Calculated properties

According to RPBE + dilute-defect thermodynamics, molybdenum antisite on the aluminum site paired with aluminum interstitial in Al8Mo3 (C2/m) (lowest such form found, cell with β = 101°) (remark: not checked against measurements) has an effective (Arrhenius) formation energy at 300 °C (stoichiometric crystal) of 4.99 eV, an effective (Arrhenius) formation energy at 300 °C (0.2 at.% excess Al) of 6.35 eV and an effective (Arrhenius) formation energy at 300 °C (0.2 at.% excess Mo) of 3.83 eV.
At the r²SCAN + dilute-defect thermodynamics level, a silicon-on-tungsten antisite in tungsten silicide (I4/mmm) (remark: not checked against measurements; may not be converged with the cell's size) shows an effective (Arrhenius) formation energy at 300 °C (stoichiometric crystal) of 4.12 eV, an effective (Arrhenius) formation energy at 300 °C (0.2 at.% excess Si) of 1.10 eV and an effective (Arrhenius) formation energy at 300 °C (0.2 at.% excess W) of 9.35 eV.